DFT results

When the (110) surface of cobalt aluminum silicide Co2AlSi in Fm-3m (3.9 Å thick) is calculated with DFT-HSE06, the computed band-gap energy is 0.00 eV. When the iron bismuth oxide FeBiO4 in Cmmm is calculated with HSE12, the highest spin magnetic moment among all atomic sites is 4.270 μ_B. We ran PBEsol+DMFT on Al substituting for Fe in FeCo2NiB4 in Pm (1 in 4) and found that its highest long-lived on-site d-electron moment in the paramagnetic (PM) phase is 0.285 μ_B and its largest instantaneous d-shell moment m_inst is 1.736 μ_B. When Li3PS3O in Cm is calculated with DFT-PBEsol, the ΔHf is -1.30 eV/atom. We ran DFT-PBEsol on Cr substituting for Mo (site 1 of 3) in Ta2Mo3C2N3 in P3m1 (1 in 12) and found that its average DOS within approximately ±0.4 eV of the Fermi level is 0.246 states/eV per atom. We ran DFT-r2SCAN on AuCu I (remark: doubtful) and found that its mean carrier speed at the Fermi energy is 9.868 10⁵ m/s. We ran r²SCAN+SOC on intermetallic RhCu3(100) surface in I4/mmm (5.5 Å thick) and found that its surface energy γ is 1.99 J/m2. When intermetallic Fe2Co2Al(0001) surface in R-3m (12.4 Å thick) is calculated with DFT-r2SCAN, the average DOS within approximately ±0.2 eV of the Fermi level is 0.541 states/eV per atom, the spin polarization P close to the Fermi level is -34.77 % and the highest spin magnetic moment among all atomic sites is 3.009 μ_B. When Sb substituting for Se (next to 2 Bi, 1 La and 3 Li) in Li2LaBiSe4 in P2/m (1 in 16) is calculated with DFT-r2SCAN, the substitution energy is 2.36 eV. When a 2D sheet of HMnCl3 in P-1 (2-layer-thick film) is calculated with r²SCAN+rVV10 (remark: not the ground state), the energy of cleavage is 0.17 J/m2. We ran HSE12 on the europium cobalt silicide EuCo2Si2 in I4/mmm and found that its mean atomic volume is 15.7 Å3/atom. When the (110) surface of SrPdTe in I41md (14.1 Å film) is calculated with DFT-r2SCAN, the surface energy γ is 0.55 J/m2. When NbCrCo in Amm2 is calculated with DFT-r2SCAN, the average DOS within approximately ±0.4 eV of the Fermi level is 1.133 states/eV per atom. When In3NPSb in Cm is calculated with HSEsol, the mean atomic volume is 24.0 Å3/atom. When the gallium vanadium oxide GaVO4 in P2/c is calculated with DFT-HSE06, the mean atomic volume is 9.6 Å3/atom. We ran DFT-HSE06 on intermetallic Mg5AuZn2 in I4/mcm and found that its average DOS within approximately ±0.4 eV of the Fermi level is 0.260 states/eV per atom. We ran optB86b-vdW on YTaN2O in Pmc21 (remark: doubtful) and found that its CBM effective mass is 1.07 mₑ. We ran DFT-HSE06 on the (001) surface of BaSnS3 in Pnma (21.8 Å film) and found that its conduction band minimum below the vacuum level is 3.52 eV. When the neutral Sc vacancy (V_Sc) (site 2 of 2) in scandium palladium antimonide Sc3Pd12Sb in P4/mmm (supercell of 32 atoms) is calculated with DFT-r2SCAN, the average DOS within approximately ±0.4 eV of the Fermi level is 0.640 states/eV per atom. We ran DFT-PBEsol on the (110) surface of Ba3Au in Cmcm (12.6 Å film) and found that its average DOS within approximately ±0.2 eV of the Fermi level is 1.292 states/eV per atom. When Pb3O4 in P42/mbc is calculated with DFT-HSE06, the computed largest gap near EF is 2.069 eV and the computed energy gap between occupied and unoccupied states is 2.069 eV. Experimentally, it has a band gap of 2.25 eV (red lead). When intermetallic LaCo2Zn5(010) surface in Immm (7.2 Å thick) is calculated with DFT-PBEsol (remark: doubtful), the average DOS within approximately ±0.2 eV of the Fermi level is 0.598 states/eV per atom. We ran DFT-PBEsol on Mg2Sn3GeO6 in Cm and found that its mean atomic volume is 16.3 Å3/atom. When a Te-on-S substitution (Te_S) (site 1 of 3) in Zn2SSe in Pmm2 (site fraction 1/6) is calculated with HSE12s, the computed largest gap near EF is 2.731 eV and the computed energy gap between occupied and unoccupied states is 2.731 eV. We ran optB88-vdW on FeSi in Pm-3m and found that its average DOS within approximately ±0.4 eV of the Fermi level is 0.487 states/eV per atom. We ran rev-vdW-DF2 on HfZrSbAs in P-3m1 and found that its computed band-gap energy is 0.00 eV. When a Ru-on-Nb substitution (Ru_Nb) in A15 Nb3Pt (site fraction 1/24) is calculated with TM (remark: doubtful: it includes the strain energy of another functional's geometry), the substitution energy is 0.06 eV. We ran PET-OMat-S (machine-learned potential) on SrScCuSeTe2 in Cmcm (remark: without LO-TO splitting) and found that its top zone-centre optical mode is 220 cm^-1. When the (100) surface of iron thallium selenide Fe2TlSe2 in I4/mmm (7.2 Å thick) is calculated with HSE12s (remark: doubtful: this k-mesh is coarse for a metal), the WF is 3.69 eV. We ran DFT-HSE06 on the (110) surface of Ag4CuZn5 in P4/mmm (4.2 Å film) (remark: doubtful: it includes the strain energy of another functional's geometry) and found that its surface energy γ is 0.90 J/m2. When Be substituting for O in BaNiO3 in P63mc (4.17% Be) is calculated with EV93 (remark: doubtful: the moment doesn't fit the electron count, so bands are partly filled on this k-mesh), the cell spin magnetic moment is 3.239 μ_B and the highest spin magnetic moment among all atomic sites is 0.688 μ_B. We ran DFT-HSE06 on AgZrPO5 in C2/c and found that its unit cell dimension a is 7.245 Å, its lattice constant b is 8.715 Å and its lattice parameter c is 7.673 Å.